We ran r²SCAN on Mn$_4$ZrCaSi$_4$ [P4/mmm] and found that its near-Fermi-level density of states (DOS, window half-width ≈ 0.4 eV) is 0.466 states/eV per atom and its largest single-site spin moment (m$_{max}$) is 2.482 Bohr magnetons. When Y6RuIn2 [P31m] is calculated with LDA, the near-Fermi-level density of states (DOS, window half-width ≈ 0.4 eV) is 1.214 states/eV per atom.